First-principles data

Crystal; System; Theory; Remark; Result
gas-phase reaction RuO4 + SiH(OSiH3)3 → RuH(O)3(OSi(OSiH3)3); "second reactant: a molecular model of a hydride; surface modeled: silica"; ωB97X-D3(BJ); a species has a lower, rearranged form; "Hirshfeld partial charge on Ru in the reaction product 0.96 e; Hirshfeld partial charge on Si at the reaction center of the product 0.58 e"
gas-phase oxidative addition Ru(PhEt) + HI → RuH(PhEt)I; PhEt: ethylbenzene; ωB97X-D3(BJ); -; Hirshfeld partial charge on Ru in the reaction product 0.28 e
gas-phase reaction Ru(C2H5)Cp(CO) + SiF(OH)(OSiH3)2 → RuH(OSiF(OSiH3)2)(C2H5)Cp(CO); "second reactant: a molecular model of a silanol beside a fluoride; surface modeled: silica"; ωB97X-D3(BJ); a species has a lower, rearranged form; Hirshfeld partial charge on Ru in the reaction product 0.45 e
gas-phase reaction Ru(tmm)(CO)2 + Si(OOH)(OSiH3)3 → RuH(OOSi(OSiH3)3)(tmm)(CO)2; "second reactant: a molecular model of a hydroperoxide; surface modeled: silica; tmm: trimethylenemethane"; ωB97X-D3(BJ); a species has a lower, rearranged form; Hirshfeld partial charge on Ru in the reaction product 0.41 e
the gas-phase oxidative addition Ru(chd)(CO)2 + SiH2Cl2 → Ru(SiH2Cl)(chd)Cl(CO)2; chd: 1,3-cyclohexadiene; ωB97X-D3(BJ); -; Hirshfeld partial charge on Ru in the reaction product 0.24 e
the gas-phase oxidative addition Ru(cod)(CO)2 + NH3 → RuH(NH2)(cod)(CO)2; cod: 1,5-cyclooctadiene; ωB97X-D3(BJ); -; Hirshfeld partial charge on Ru in the reaction product 0.33 e
gas-phase reaction Ru(C2H5)Cp(CO) + Si(OH)(NH2)3 → RuH(OSi(NH2)3)(C2H5)Cp(CO); "second reactant: a molecular model of a silanol on nitride; surface modeled: silicon nitride"; ωB97X-D3(BJ); a species has a lower, rearranged form; Hirshfeld partial charge on Ru in the reaction product 0.45 e
gas-phase oxidative addition Ru(cymene) + H2O → RuH(cymene)(OH); cymene: p-cymene; ωB97X-D3(BJ); -; Hirshfeld partial charge on Ru in the reaction product 0.34 e
gas-phase oxidative addition Ru(CH3)Cp(CO) + SiH2Cl2 → RuH(SiHCl2)(CH3)Cp(CO); -; ωB97X-D3(BJ); the bond is only partly broken in the product; Hirshfeld partial charge on Ru in the reaction product 0.31 e
oxidative addition step from Ru(dmbd)(CO)2 and H2O to RuH(dmbd)(OH)(CO)2 (gas phase); dmbd: 2,3-dimethylbutadiene; ωB97X-D3(BJ); a species has a lower, rearranged form; Hirshfeld partial charge on Ru in the reaction product 0.32 e
gas-phase oxidative addition Ru(CH3)Cp(CO) + NH3 → RuH(CH3)(NH2)Cp(CO); -; ωB97X-D3(BJ); a species has a lower, rearranged form; Hirshfeld partial charge on Ru in the reaction product 0.41 e
gas-phase reaction Ru(C6H6) + Si(NH2)4 → RuH(NHSi(NH2)3)(C6H6); "second reactant: a molecular model of an amino group; surface modeled: silicon nitride"; ωB97X-D3(BJ); the new group bends back onto the metal, which a surface may not allow; Hirshfeld partial charge on Ru in the reaction product 0.34 e
gas-phase oxidative addition Ru(Me-amd)2(CO) + HCl → RuH(Me-amd)2Cl(CO); Me-amd: N,N'-dimethylacetamidinate; ωB97X-D3(BJ); a species has a lower, rearranged form; Hirshfeld partial charge on Ru in the reaction product 0.49 e
gas-phase NH3 oxidative addition at (TMM)Ru(CO)2 forming (TMM)RuH(NH2)(CO)2; tmm: trimethylenemethane; ωB97X-D3(BJ); a species has a lower, rearranged form; Hirshfeld partial charge on Ru in the reaction product 0.38 e
the gas-phase oxidative addition Ru(CH2CHCHCH2)(CO)2 + H2 → RuH2(CH2CHCHCH2)(CO)2; -; ωB97X-D3(BJ); a species has a lower, rearranged form; Hirshfeld partial charge on Ru in the reaction product 0.22 e
the gas-phase reaction Ru(tmm)(CO)2 + C6H5OH → RuH(OC6H5)(tmm)(CO)2; "second reactant: a molecular model of a phenolic hydroxyl; surface modeled: an oxidised carbon mask, or a resist; tmm: trimethylenemethane"; ωB97X-V; "a species has a lower, rearranged form; a species is a high-lying triplet, not what would really form"; Hirshfeld partial charge on Ru in the reaction product 0.35 e
the gas-phase oxidative addition Ru(C2H5)Cp(CO) + SiH2Cl2 → Ru(SiH2Cl)(C2H5)CpCl(CO); -; ωB97X-D3(BJ); the bond is only partly broken in the product; Hirshfeld partial charge on Ru in the reaction product 0.34 e
addition RuO4(g) + BH3(g) → RuH(O)3(BH2O)(g); -; ωB97X-D3(BJ); a species has a lower, rearranged form; "Hirshfeld partial charge on Ru in the reaction product 0.97 e; Hirshfeld partial charge on B in the reaction product 0.18 e"
vapor-phase oxidative addition (OA) step Ru(C6H6) + SiH2Cl2 → Ru(SiH2Cl)(C6H6)Cl; -; ωB97X-D3(BJ); -; Hirshfeld partial charge on Ru in the reaction product 0.30 e
the gas-phase oxidative addition Ru(C6H6) + CH3CH2I → Ru(C2H5)(C6H6)I; -; ωB97X-D3(BJ); -; Hirshfeld partial charge on Ru in the reaction product 0.32 e
vapor-phase oxidative addition (OA) step Ru(CH2CHCHCH2)(CO)2 + Si2H6 → Ru(CH2CHCHCH2)(SiH3)2(CO)2; -; ωB97X-D3(BJ); the bond is only partly broken in the product; Hirshfeld partial charge on Ru in the reaction product 0.24 e